formula & space group & functional & remark & ΔE$_{mix}$ vs. I4/m Ag$_5$F$_4$Br and I4/m Na$_5$F$_4$Br [meV atom⁻¹] \\
\hline
Na2Ag3F4Br & Cm & PET-MAD-S 1.6 (machine-learned potential) & doubtful: the cell and its end members may not have kept one structure & 7.332 \\